Computed values

hydroxylated monoclinic HfO2(-111) surface (2.3 terminal OH/nm², 2.3 bridging OH/nm²), Cl atom (bonded to Hf; accepting an H bond from O) of intact adsorbed HfCp2Cl2, coverage 0.76 per nm² by r2SCAN+rVV10 → interatomic distance between bonded Cl and Hf atoms 2.58 Å, H···acceptor distance of the hydrogen bond accepted from O 2.24 Å, z coordinate relative to the highest non-hydrogen atom of the slab without adsorbate 2.2 Å